Calculated properties

Fe3Co2Ni(11-20) slab (space group P-3m1), film 8.0 angstroms in thickness by SevenNet-l3i5 (machine-learned potential) => surface energy 2.3 J/m2
TiPdSi2(100) slab (space group Pmn2_1), film 5.9 angstroms in thickness by LDA => density of states within about 0.2 eV of the Fermi level 0.670 states/eV per atom
spinel germanium nitride, C substitutional on N, substitution level 1/16 by PBE+D3(BJ) (remark: doubtful) => net spin moment of the cell 0.500 μB, largest spin moment on one atom 0.220 μB
CrWB2(010) slab (space group Amm2), film 6.1 angstroms in thickness by LDA (remark: doubtful) => mean distance to the nearest neighbour 1.964 Å, distance between the film's outermost nuclei 4.556 Å, shortest distance between two atoms 1.720 Å
SnGe5N8 (space group R-3m), C substituting for N (next to 4 Ge), 1 in 16 by PBEsol => lattice constant a 5.907 Å, lattice constant c 14.73 Å, mean distance from the doped site to its 4 nearest neighbours 2.044 Å, change in volume per atom 0.871 %
ordered Sn0.5Si0.5C (space group P3m1), In substitutional on Sn (site 2 of 3), substitution level 1/9 by PBE (remark: doubtful) => net spin moment of the cell 0.250 μB, largest spin moment on one atom 0.025 μB
ordered In0.5Ga0.5P0.5As0.5 (space group C222), at a (110) biaxial strain of -2.4%, indices referred to the ordered structure's axes by PBE => lattice constant a 5.696 Å, lattice constant b 5.969 Å, lattice constant c 11.46 Å
alpha-zirconium(11-20) slab (space group P6_3/mmc), film 4.8 angstroms in thickness by PBE => work function 3.2 eV; vs experiment: Zr (α, P63/mmc): work function 4.05 eV
zinc metastannate(001) slab (space group C2/m), film 6.0 angstroms in thickness by PBE => electron affinity 5.7 eV
4H-ZnSe (space group P63mc), (10-10) surface, 6.9 Å film by PET-OMat-S (machine-learned potential) => surface energy 0.4 J/m2; vs experiment: ZnSe (F-43m): surface energy 0.6 J/m² ((110) face, fracture energy, fracture experiments)
NbCrP(001) slab (space group Pnma), film 3.7 angstroms in thickness by r2SCAN (remark: doubtful: it includes the strain energy of another functional's geometry) => surface energy 2.6 J/m2
NiIrSi2 (space group Pmn2_1) by r2SCAN => lattice constant a 3.449 Å, lattice constant b 5.231 Å, lattice constant c 5.889 Å